DFT results

* reaction Mo(acac)3* + O* → Mo(acac)2* + CH3C(O)2CHC(CH3)O* on Mo(110) precovered with 6.8 O per nm², 1.75 nm² cell, acac: acetylacetonate: optB88-vdW//rev-vdW-DF2 (remark: the same calculation in rev-vdW-DF2 missed its lab check on clean surfaces' barriers; a lower path, on which other bonds change too, may exist) transition-state energy relative to the separately adsorbed reactants 1.79 eV
* the reaction AlCl* + H* → Al* + HCl* on Al-terminated D023-ZrAl3(110): rev-vdW-DF2 (remark: this method missed its lab check; only an estimate, as no saddle converged) transition-state energy relative to the separately adsorbed reactants 1.85 eV
* the reaction Si3H8* + F* → SiH3SiH2SiH2* + HF* on Si-terminated hexagonal MoSi2(10-11): optB88-vdW//rev-vdW-DF2 (remark: the same calculation in rev-vdW-DF2 missed its lab check; the surface itself rearranges) transition-state energy relative to the separately adsorbed reactants 1.68 eV
* surface step Ir(hfac)* + H* → Ir* + Hhfac* on Ir(100), Hhfac: hexafluoroacetylacetone (enol), hfac: hexafluoroacetylacetonate: RPBE//rev-vdW-DF2 (remark: only an estimate, as no saddle converged) transition-state energy relative to the separately adsorbed reactants 0.84 eV